Within r2SCAN meta-GGA, HfNb2Ga2 (space group P4/mbm) is found to have a dNN(Ga–Ga) of 2.48 Å, a nearest-neighbour bond length d(Nb–Ga) of 2.66 Å and a nearest-neighbour bond length d(Hf–Ga) of 2.79 Å.
ThMnPN (space group P4/nmm) was studied in r2SCAN meta-GGA, where its nearest-neighbour bond length d(Th–N) equals 2.33 Å and its nearest-neighbour bond length d(Mn–P) equals 2.44 Å.
Within r2SCAN meta-GGA, KMg3(CO3)4 (space group R32) is found to have a nearest-neighbour bond length d(C–O) of 1.27 Å, a nearest-neighbour bond length d(Mg–O) of 2.01 Å and a nearest-neighbour bond length d(K–O) of 2.60 Å.
HfTa2Nb (space group Immm) was studied in r2SCAN meta-GGA, where its nearest-neighbour bond length d(Ta–Nb) equals 2.79 Å and its nearest-neighbour bond length d(Hf–Nb) equals 2.93 Å.
Within r2SCAN meta-GGA, SrPt3Al9 (space group R32) is found to have a nearest-neighbour bond length d(Pt–Al) of 2.41 Å and a nearest-neighbour bond length d(Sr–Al) of 3.13 Å.
Within r2SCAN meta-GGA, Sc2Pd2Zn (space group Immm) is found to have a nearest-neighbour bond length d(Pd–Zn) of 2.58 Å and a nearest-neighbour bond length d(Sc–Pd) of 2.71 Å.
Within r²SCAN+rVV10, Pd4InSb12 (space group Im-3) is found to have a nearest-neighbour bond length d(Pd–Sb) of 2.70 Å and a nearest-neighbour bond length d(In–Sb) of 3.58 Å.
Within r2SCAN meta-GGA, Rb3GaF6 (space group P-1) is found to have a nearest-neighbour bond length d(Ga–F) of 1.90 Å and a nearest-neighbour bond length d(Rb–F) of 2.67 Å.
K3LiPu2O6 (space group C2/m) was studied in r2SCAN meta-GGA, where its nearest-neighbour bond length d(Pu–O) equals 2.23 Å, its nearest-neighbour bond length d(Li–O) equals 2.36 Å and its nearest-neighbour bond length d(K–O) equals 2.67 Å.
Within r2SCAN meta-GGA, La2GaGe3 (space group Fmmm) is found to have a nearest-neighbour bond length d(Ga–Ge) of 2.46 Å and a nearest-neighbour bond length d(La–Ge) of 3.24 Å.
Within r2SCAN meta-GGA, Ca3Pd7Bi4 (space group C2/m) is found to have a nearest-neighbour bond length d(Pd–Bi) of 2.68 Å, a dNN(Pd–Pd) of 2.79 Å and a nearest-neighbour bond length d(Ca–Pd) of 2.94 Å.
Within r2SCAN meta-GGA, Zr4TiCu (space group P4/mmm) is found to have a nearest-neighbour bond length d(Zr–Cu) of 2.85 Å and a nearest-neighbour bond length d(Zr–Ti) of 3.04 Å.
La4AgIn3 (space group P4/mmm) was studied in r2SCAN meta-GGA, where its nearest-neighbour bond length d(La–Ag) equals 3.31 Å and its nearest-neighbour bond length d(La–In) equals 3.40 Å.
Na2MnSe3 (space group C2/m) was studied in r2SCAN meta-GGA, where its nearest-neighbour bond length d(Mn–Se) equals 2.51 Å and its nearest-neighbour bond length d(Na–Se) equals 2.81 Å.
SrAu2In2 (space group Pnma) was studied in r2SCAN meta-GGA, where its nearest-neighbour bond length d(Au–In) equals 2.71 Å and its nearest-neighbour bond length d(Sr–Au) equals 3.23 Å.
Within r2SCAN meta-GGA, Sr3Ni2Ga3 (space group Cmcm) is found to have a nearest-neighbour bond length d(Ni–Ga) of 2.44 Å, a nearest-neighbour bond length d(Sr–Ga) of 3.11 Å and a nearest-neighbour bond length d(Sr–Ni) of 3.19 Å.
Within r2SCAN meta-GGA, Li3CeU2S6 (space group C2/m) is found to have a nearest-neighbour bond length d(Li–S) of 2.71 Å, a nearest-neighbour bond length d(U–S) of 2.80 Å and a nearest-neighbour bond length d(Ce–S) of 2.86 Å.
Within r2SCAN meta-GGA, Pt2P (space group Cmc2_1) is found to have a nearest-neighbour bond length d(Pt–P) of 2.26 Å.
Within r2SCAN meta-GGA, Y7AlS5 (space group Cmcm) is found to have a nearest-neighbour bond length d(Y–S) of 2.70 Å and a nearest-neighbour bond length d(Y–Al) of 3.00 Å.
Within r²SCAN+U, BaYVO4 (space group Pnma) is found to have a nearest-neighbour bond length d(V–O) of 1.84 Å, a nearest-neighbour bond length d(Y–O) of 2.24 Å and a nearest-neighbour bond length d(Ba–O) of 2.72 Å.
RbBa2NpO5 (space group Immm) was studied in r²SCAN+U, where its nearest-neighbour bond length d(Np–O) equals 2.13 Å, its nearest-neighbour bond length d(Ba–O) equals 2.60 Å and its nearest-neighbour bond length d(Rb–O) equals 3.28 Å.
Zr2Br3Cl3 (space group Pm) was studied in r²SCAN+rVV10, where its nearest-neighbour bond length d(Zr–Cl) equals 2.53 Å and its nearest-neighbour bond length d(Zr–Br) equals 2.67 Å.
Y3Pt2Zn3 (space group P-62m) was studied in r2SCAN meta-GGA, where its nearest-neighbour bond length d(Pt–Zn) equals 2.83 Å and its nearest-neighbour bond length d(Y–Pt) equals 2.89 Å.
Zr3Mn2Pt (space group P4/mmm) was studied in r2SCAN meta-GGA, where its nearest-neighbour bond length d(Zr–Mn) equals 2.87 Å and its nearest-neighbour bond length d(Zr–Pt) equals 2.88 Å.